First-principles data

compound & symmetry & case & theory & remark & result & expt. \\
\hline
IrB & No. 62 & - & PBEsol & - & resistivity at 300 K 11 μΩ cm & - \\
AlCuRh$_2$ & No. 123 & - & r²SCAN & - & volume 13 Å³ per atom & - \\
LaLiS$_2$ & No. 160 & - & HSE06 & - & theoretical smallest direct gap 3.275 eV & - \\
Mg2HgZn2Te5 & R3m & - & r²SCAN & - & lowest optical phonon at the zone centre (negative if imaginary) 19.51 cm⁻¹ & - \\
L12 AlNi$_3$ & - & +2% [001] uniaxial strain & LDA+SOC & - & net moment 0.1 μB per atom & unstrained AlNi3 (L12, Pm-3m): saturation moment per atom 0.0575 μB \\
InSb & Cmcm & +1.2% biaxial strain in the (010) plane & PBEsol & doubtful: it relaxed to a cell whose proportions differ from the given one's by over 8% & density of states within about 0.4 eV of the Fermi level 0.385 states/eV per atom; energy relative to the unstrained cell 2.557 meV/atom; mean in-plane stress, positive in tension 1.207 GPa & - \\
Mn7S3Te4 & Imm2 & - & PBEsol & not the ground state & theoretical band gap 0.0 eV & - \\
GaAlSb2S6 & R3m & - & HSE06+D3(BJ) & - & theoretical smallest direct gap 1.186 eV & - \\
ZnBeSe$_2$ & No. 31 & - & B3LYP & - & theoretical band gap 3.8 eV & - \\
TiLuGe & No. 129 & - & HSE06 & - & density of states within about 0.2 eV of the Fermi level 0.578 states/eV per atom & - \\
InGa$_2$PBi$_2$ & No. 119 & - & r²SCAN & - & density 6.573 g/cm³; mean distance to the nearest neighbour 2.629 Å; lattice constant a 4.341 Å; lattice constant c 18.86 Å; mean distance from the Bi site to its 4 nearest neighbours 2.781 Å & - \\
BaSrMgMoO6 & F-43m & - & r2SCAN+D3(BJ) & - & mean electron mass 1.11 electron masses & - \\
orthorhombic Ir2CoCuAl4 & C222 & - & LDA & - & net moment 0.1 μB per atom & - \\
PtHf$_2$S$_5$Se & No. 156 & +1% [1-100] uniaxial strain & rVV10 & - & energy relative to the unstrained cell 0.907 meV/atom; uniaxial stress, positive in tension 1.320 GPa & - \\
Al$_4$Cu$_2$NiRu & No. 47 & - & SevenNet-l3i5 (machine-learned potential) & - & bulk modulus 133 GPa & - \\
AlFeHfMo & No. 99 & - & MS2 & - & net moment 0.4 μB per atom & - \\